triclinic BiSbClF$_{7}$ (space group P$\bar{1}$, triclinic) by HSEsol -> formation energy -2.2 eV per atom
hexagonal NbAlN$_{2}$ (space group P6$_{3}$mc, hexagonal) by r2SCAN -> formation energy -1.2 eV per atom
TaOCl2 (space group C2/m) by r²SCAN+rVV10 -> formation energy -2.2 eV per atom; vs experiment: TaOCl2 (phase not stated): formation enthalpy = -188 kcal/mol (298 K)
monoclinic Zr$_{6}$TaIn$_{3}$C$_{6}$Bi$_{2}$ (space group P2/m, monoclinic) by r²SCAN+rVV10 -> formation energy -0.7 eV per atom